Calculated properties

Crystal	Symmetry	Case	Method	Remark	Result
single-silanol-terminated (101) surface of α-cristobalite SiO₂ with a hydroxyl density of 4.9 nm⁻²	-	etch step (*NH)SiF2(CH3) + HCl(g) → *NH2 + SiClF2(CH3)(g) (HCl breaking the last Si-N back bond), simulation cell of 1.63 nm²	r2SCAN+rVV10	the saddle covers only a later part of the step; so low a frequency is only rough	lower bound on the transition state's imaginary frequency 62 cm-1
polar orthorhombic (Pca21) HfO2 with Ba on 6.25% of the cation sites and Ta on 12.5% of the cation sites	-	stress-free, one quasi-random Hf26Ta4Ba2O64 cell	GGA-PBEsol	not checked against measurements	mean optical permittivity 5.29
amorphous indium-zinc oxide (1:5 In:Zn)	-	O atom (neighbours Zn at 1.90 Å (which has 4 O), Zn at 2.06 Å (4 O), In at 2.15 Å (3 O), In at 2.42 Å (6 O); 2.44 Å from the defect) at an O vacancy with one H 3.5 Å away (charge -1; as H on metal; the missing O was bonded to 1 In and 3 Zn; the metals nearest to the vacant site are In at 1.6 Å, Zn at 1.9 Å, Zn at 2.6 Å, Zn at 2.6 Å and Zn at 3.0 Å)	r²SCAN	not checked against measurements; a learned potential made the glass; metals trap two of the electrons, and in HSE06 such forms are almost never as stable as charge +1; includes a lasting rearrangement of the glass; without the cell's charged background, about 0.2 eV higher per unit of positive charge; with the core hole its sign may differ	initial-state O 1s binding-energy shift (relative to its element's mean in the defect-free film) -0.50 eV; initial-state O 1s binding-energy shift (relative to the same atom without the defect) -1.25 eV
GaN with 4.17% cation-site Cr doping in the layered-hexagonal (h-BN-type) phase, layers held planar	-	σ = 0, single SQS configuration, Ga₄₆Cr₂N₄₈	r2SCAN+rVV10	-	volume per cation site 22.16 Å³; c/a ratio 1.409; net spin moment of the cell (from a start with parallel spins) 6 μB
Ga vacancy near the interface of an Al₂SiO₅ layer on a GaN(0001) substrate	-	1.5 Å into GaN from interface 2, N-polarity (0001̄) face of GaN touching Al₂SiO₅, 4 bonds to N	TASK	one site in one model; the defect moves or rebonds away from this site; the same calculation in HSE06 missed its lab check	transition level above valence band of GaN (+2/+1) 1.27 eV; transition level above valence band of GaN (+1/-1) 1.31 eV
MoO2F2 adsorbed on Mo(110) precovered with 3.6 C2H5 per nm²	-	1.12 nm² cell	optB88-vdW//rev-vdW-DF2	the same calculation in rev-vdW-DF2 missed its lab check on clean surfaces; it may split as it lands	change in adsorption energy from the clean surface (positive if weaker) 0.04 eV
aqueous cleavage of the Si-H bond of SiH-H on an edge of a ten-atom cage cut from silicon and capped with H, as on a (100) face (a cluster model of silicon) by HF with H3O⁺	-	1 M pre-complexed etchant, +3 explicit H2O, direct reaction, no adduct formed	PBE0-D3(BJ)/SMD//B3LYP-D4	this method missed its lab check	Gibbs energy barrier at 25 °C (largest rise from the reactants or any minimum reached first) 97.4 kJ/mol; log10 of the Eyring rate per bond in s⁻¹ (25 °C, 1 mol/L of preassociated etchant) -4.3
gas-phase dissociative electron attachment e⁻ + GaF3(OMe2) → GaF3⁻ + Me2O	-	-	CCSD(T)//ωB97X-D3(BJ)	not checked against measurements	thermochemical threshold energy at 0 K -0.41 eV
amorphous gallium-zinc oxide (5:1 Ga:Zn)	-	O atom (bonded to 3 Ga; 3.79 Å from the defect) at interstitial H (charge +1; as a hydroxyl; nearest metals Ga at 2.4 Å, Ga at 2.4 Å, Ga at 2.4 Å, Ga at 2.5 Å and Ga at 2.9 Å)	LAK on r2SCAN geometries	such values missed their lab check; a learned potential made the glass	quadrupole coupling C_Q of ¹⁷O 4.71 MHz
interstitial Si near the interface of Si4O5N2 on Si(001)	-	1.6 Å into the Si from interface 1, bonded to 1 N + 1 O + 1 Si at charge +2, bonded to 2 Si at charge -1	HSE06	one site in one model; one charge is only metastable; the defect moves or rebonds away from this site; this method missed its lab check	transition level above valence band of Si (+1/0) -0.86 eV; transition level below conduction band of Si (+1/0) 1.99 eV; transition level above valence band of amorphous Si4O5N2 (+1/0) 1.64 eV; transition level below conduction band of amorphous Si4O5N2 (+1/0) 4.37 eV
Ti₂AlN	P6₃/mmc	Fe substituting for N	PBEsol on r2SCAN geometries	not checked against measurements	solution energy (against bulk Fe and N2) 7.46 eV
amorphous indium gallium zinc oxide with an atomic ratio of In:Ga:Zn = 1:3:6	-	O atom (bonded to 2 Ga and 1 Zn at 1.86 to 1.96 Å), quenched, defect-free, sample ID 8	r2SCAN with semicore states	such values missed their lab check; a learned potential made the glass	quadrupole coupling C_Q of ¹⁷O 5.35 MHz
gas-phase ligand exchange MoCp2Cl2 + AlH3 → MoHCpCl2 + AlH2Cp	-	-	transition-state theory with Eckart tunneling on ωB97M-V//ωB97X-D3(BJ)	not checked against measurements; a lower saddle may exist; needs a change of spin, so may be far slower; another path, which needs no crossing of spins, may set the rate	log10 of the rate constant in cm³ molecule⁻¹ s⁻¹ (100 °C, triplet path, high-pressure limit) -17.0; log10 of the rate constant in cm³ molecule⁻¹ s⁻¹ (200 °C, triplet path, high-pressure limit) -16.3; log10 of the rate constant in cm³ molecule⁻¹ s⁻¹ (300 °C, triplet path, high-pressure limit) -15.8; log10 of the rate constant in cm³ molecule⁻¹ s⁻¹ (400 °C, triplet path, high-pressure limit) -15.5
diamond-cubic Ge	Fd3̄m	interstitial Mn, at the measured lattice, charge +1, spin 2, about C3v symmetry, nucleus: Ge with 4 Ge at 2.45 to 2.51 Å and 1 Mn at 2.86 Å, 2.86 Å from the atom with the most spin, mean of 3 alike	DD-PBE0 on HSE06 geometries	the isotropic part lacks core polarization	isotropic ⁷³Ge hyperfine coupling a -3.06 MHz; axial ⁷³Ge hyperfine coupling b (A∥ = a + 2b) -0.67 MHz
C	Fd-3m	N on C's site at the 90° Shockley partial, Burgers vector 1/6⟨112⟩, line along ⟨110⟩, glide plane (111), core structure: glide set, with the double-period reconstruction, one defect per 10.1 Å of line	r²SCAN	-	distance from N to its nearest atom (in the bulk, charge +1) 1.56 Å; Löwdin charge of N (in the bulk, charge +1) 0.00 e
Zr-site Pt in amorphous ZrB₂	-	averaged over the different sites	RPBE on r2SCAN geometries	not checked against measurements; a learned potential made the glass; some hops end in hardly any well; sites were chosen for an easy hop of the host's atom	barrier to hop into a neighbouring Zr vacancy 1.08 eV